Simulation summary

## rhombohedral BaCu<sub>4</sub>As<sub>2</sub> (space group R-3m, No. 166)
DFT (r2SCAN) results
total solar absorptance of a smooth, flat surface: 57 %
quasi-static Q<sub>LSPR</sub> (−ε<sub>1</sub>/ε<sub>2</sub>) at 800 nm: 0.00
reflectance at 800 nm: 45 %
luminous transmittance in daylight (10 nm film): 28 %
difference in reflectivity between polarization directions at a wavelength of 800 nm: 5 points
intermediate-to-maximum principal plasma frequency ratio: 1

## full-Heusler LiPd<sub>2</sub>Ge
DFT (r2SCAN) results
total solar absorptance of a smooth, flat surface: 29 %
quasi-static Q<sub>LSPR</sub> (−ε<sub>1</sub>/ε<sub>2</sub>) at 633 nm: 1.27
reflectance at 633 nm: 66 %
luminous transmittance in daylight (10 nm film): 56 %
difference in reflectivity between polarization directions at a wavelength of 633 nm: 0 points
intermediate-to-maximum principal plasma frequency ratio: 1

## orthorhombic TaWSi<sub>4</sub> (space group Cmmm, No. 65)
DFT (r2SCAN) results
total solar absorptance of a smooth, flat surface: 52 %
quasi-static Q<sub>LSPR</sub> (−ε<sub>1</sub>/ε<sub>2</sub>) at 633 nm: 0.00
reflectance at 633 nm: 45 %
luminous transmittance in daylight (10 nm film): 19 %

## orthorhombic YCu (space group Cmcm, No. 63)
DFT (r2SCAN) results
total solar absorptance of a smooth, flat surface: 38 %
quasi-static Q<sub>LSPR</sub> (−ε<sub>1</sub>/ε<sub>2</sub>) at 555 nm: 0.84
reflectance at 555 nm: 58 %
luminous transmittance in daylight (10 nm film): 41 %
difference in reflectivity between polarization directions at a wavelength of 555 nm: 35 points
intermediate-to-maximum principal plasma frequency ratio: 0.91